First-principles data

1. Rb$_2$TeO$_4$ (#139): MACE-MPA-0 (machine-learned potential) shear modulus (Hill average) 33.43 GPa, Young's modulus (Hill average) 83.29 GPa, elastic constant C11 137.5 GPa, elastic constant C12 27.46 GPa, elastic constant C13 21.60 GPa, elastic constant C33 87.63 GPa
2. PbCuRh$_2$ (#225): PET-MAD-S 1.6 (machine-learned potential) lowest optical phonon at the zone centre (negative if imaginary) 140.3 cm⁻¹